DFT results

Crystal	Space group	Case	Theory	Remark	Result	observed
W	Im-3m	Fe substituting for W, 1 in 32	SCAN	doubtful: it includes the strain energy of another functional's geometry	substitution energy 0.6 eV	-
MgPbI4	P-3m1	-	PBE+D3(BJ)	-	lattice constant a 4.295 Å; lattice constant c 14.03 Å	-
InGaAl2Sb4(0 1 0) surface	Cm, monoclinic	slab thickness = 11.0 Å	rSCAN	-	ionization potential 5.0 eV	-
Pb3SnS4	P4/mmm, tetragonal	-	revPBE	-	theoretical gap between filled and empty levels 0.085 eV	-
CdZn2S2Se	P3m1, trigonal	gold-on-zinc substitution (AuZn) (next to 3 S and 1 Se), 1 of 8 replaced	WC	doubtful	net spin moment of the cell 0.433 μB; largest spin moment on one atom 0.088 μB	-
CsSrBr3(0 0 1) surface	Pnma, orthorhombic	slab thickness = 12.1 Å	SevenNet-l3i5 (machine-learned potential)	-	surface energy 0.2 J/m2	-
TaNb5N10	Cm, monoclinic	-	DFT (PBEsol)	-	theoretical band gap 0.8 eV	-
TaNbW2(0 0 1) surface	C2/c, monoclinic	slab thickness = 6.9 Å	DFT (PBE)	-	surface energy 2.8 J/m2	-
MnP-type NiGe(1 0 0) surface	-	slab thickness = 13.5 Å	PBE+rVV10L	-	work function 4.7 eV	-
HfZrSe4	P2/c	sheet, 2 layers	rSCAN	-	electron affinity 5.2 eV	-
NaI	Fm-3m	-	HSE06@PBE	-	theoretical band gap 4.6 eV	band gap = 5.9 eV (rock salt, mostly low-temperature values)
LiPbOI	C2/m, monoclinic	neutral iodine interstitial (I_{i}), 24-atom simulation cell	LAK	-	theoretical widest gap near the Fermi level 1.845 eV; theoretical gap between filled and empty levels 0.785 eV	-
θ-Al2Cu(1 0 1) surface	-	slab thickness = 7.5 Å	r2SCAN meta-GGA	-	work function 4.6 eV	-
clinopyroxene MgGeO3	-	-	MACE-MPA-0 (machine-learned potential)	-	formation energy -2.3 eV/atom	MgGeO3 (phase not stated): formation enthalpy = -1208.3 kJ/mol (298 K)
InAlSb2	C2, monoclinic	-	DFT (PBE)	-	volume 33 Å³/atom	-
PbCd2SeTe2	Cm, monoclinic	-	PET-MAD-S 1.6 (machine-learned potential)	-	bulk modulus 31 GPa	-
Li2AuP	P63/mmc	(0001) surface, 11.7 Å film	r²SCAN+SOC	-	surface energy 0.4 J/m2	-
YPbPSe(1 1 0) surface	P4/mmm, tetragonal	slab thickness = 5.9 Å	PET-OMAD-S (machine-learned potential)	-	surface energy 0.4 J/m2	-
γ-TiCu(0 0 1) surface	-	slab thickness = 17.5 Å	r2SCAN meta-GGA	-	surface energy 2.7 J/m2	-
TlSbPBr	R3m	(11-20) surface, 7.9 Å film	PET-OMat-S (machine-learned potential)	-	surface energy 0.1 J/m2	-
YScIn2N4	R3m	Ba substituting for Y, 1 in 4	DFT-LDA	doubtful: the moment doesn't fit the electron count, so bands are partly filled on this k-mesh	net spin moment of the cell 0.829 μB; largest spin moment on one atom 0.099 μB	-
Nb(0 0 1) surface	-	slab thickness = 9.9 Å	rev-vdW-DF2	-	theoretical band gap 0.0 eV	bulk Nb (Im-3m): band gap = 0 eV (a metal, no gap)
Ti3Si3N8	P-6, hexagonal	antimony-on-titanium substitution (SbTi), 1 of 6 replaced	DFT-LDA	doubtful	net spin moment of the cell 0.008 μB; largest spin moment on one atom 0.002 μB	-
fluorite-type BaCl2(1 1 0) surface	-	slab thickness = 15.5 Å	DFT (PBEsol)	doubtful: it includes the strain energy of another functional's geometry	surface energy 0.3 J/m2	-
MnTe	P6_3/mmc, hexagonal	arsenic-on-tellurium substitution (AsTe), 1 of 16 replaced	DFT (PBEsol)	-	density of states within about 0.4 eV of the Fermi level 0.945 states/eV per atom; spin polarisation near the Fermi level -37.11 %; net spin moment of the cell 49.58 μB; largest spin moment on one atom 3.382 μB	-
CoAgCu2Al6	P3m1	(11-20) surface, 8.3 Å film	DFT (PBEsol)	-	surface energy 1.3 J/m2	-
Al2PAs	Cm	-	PET-OMat-S (machine-learned potential)	-	volume 22 Å³/atom	-
InGaAlP3	Cm, monoclinic	-	HSE06@PBE	-	theoretical smallest direct gap 2.410 eV	-
MoN	P6_3/mmc, hexagonal	neutral missing molybdenum atom (VMo) (site 1 of 2), 32-site supercell, μ_N at the N-rich limit	TPSS	doubtful: it includes the strain energy of another functional's geometry	formation energy 0.1 eV	-
LiCrO2	C2/m, monoclinic	neutral missing oxygen atom (VO), 32-atom simulation cell	DFT (PBE)	-	mean outward shift of the defect site's first shell of neighbours 0.039 Å; largest shift of a host atom 0.133 Å	-
HfTiN2Br2	Pmm2	-	PBE+D3(BJ)	-	volume 20 Å³/atom	-
MgSc2GeO6	P2_1/c, monoclinic	-	DFT (PBEsol)	-	volume 10 Å³/atom	-